| crystal | system | functional | remark | result |
|---|---|---|---|---|
| atomic Cl adsorbed on bare β-Mo2N(001) | coverage 0.69 per nm² | r2SCAN+rVV10 | the surface is metastable, as it has a lower form; a bond of the surface opens | E_def(surface) 0.11 eV; interaction energy between the distorted adsorbate and distorted surface -4.55 eV; nonlocal correlation contribution to the adsorption energy (dispersion) -0.14 eV; ΔZPE of adsorption 0.03 eV; highest adsorbate harmonic frequency 275 cm^-1 |
| gas-phase reaction TaCl(OH)4 → Ta(OH)4 + Cl | - | PBE0-D3(BJ) | - | Ta-Cl bond length to the leaving ligand in the reactant 2.396 Å; overall Wiberg-Mayer bond order between the leaving ligand and the rest of the complex 0.75; relaxed force constant of the breaking bond 152 N/m; Q_Bader(L), L = leaving ligand, reactant geometry -0.67 e; electronic dissociation energy to unrelaxed fragments 485 kJ/mol |
| bare Rh(111) | Cl atom (bonded to 3 Rh of the surface; one of 2 alike) of the adsorbed product of the step MoO2Cl* → MoO2* + Cl* (earlier: MoO2Cl2 dissociates at its bond to Cl), coverage 1.01 per nm² | r2SCAN ΔSCF on r2SCAN+rVV10 geometries | not checked against measurements; the product may have lower forms | Cl 2p3/2 binding energy shift relative to Cl bonded to Mo in gas-phase MoO2Cl2 (work function of the adsorbate-free surface added) -2.88 eV; initial-state Cl 2p3/2 chemical shift referenced to Mo-bonded Cl in the free MoO2Cl2 molecule, after adding the surface's pre-adsorption work function 0.32 eV; final-state contribution to the Cl 2p3/2 core-level shift relative to Cl bonded to Mo in gas-phase MoO2Cl2, with the work function of the adsorbate-free surface added -3.20 eV |
| elementary step Si(CH3)2(OC(CH3)(CHC(CH3)(O)))* → Si(CH3)2* + acac* over Ru(0001) | acac: acetylacetonate | r2SCAN+rVV10//rev-vdW-DF2 | the same calculation in rev-vdW-DF2 missed its lab check | E_TS − E_IS, with the adsorbed reactant as initial state 0.49 eV |